Formula, Symmetry, System, Functional, Remark, Result
Hf₄AgHgN₂, "P3̄m1, trigonal", periodic 2/2 multilayer, DFT-r2SCAN, -, formation enthalpy -1.00 eV/atom
CdGeN2, I-42d, -, LAK, doubtful, harmonic average of the effective mass of holes over crystal directions 1.253 m0